Simulation summary

a free-standing (100) film of 6 cation layers cut from cubic (Fm-3m) HfO2, with 2 H2O taken up on each face per 25 Å² cell | r2SCAN+rVV10 (remark: not checked against measurements; the film left that phase as it relaxed, and what it became depends on the search; sensitive to the arrangement of H) | mean bond length of O bound to 2 cations (at the face with the lower vacuum level): 2.01 Å | mean Bader charge of O bound to 2 cations (at the face with the lower vacuum level): -1.26 e | mean bond length of O bound to 3 cations (at the face with the lower vacuum level): 2.12 Å | mean Bader charge of O bound to 3 cations (at the face with the lower vacuum level): -1.33 e | mean bond length of OH bound to 2 cations (at the face with the lower vacuum level): 2.19 Å | mean Bader charge of OH bound to 2 cations (at the face with the lower vacuum level): -0.70 e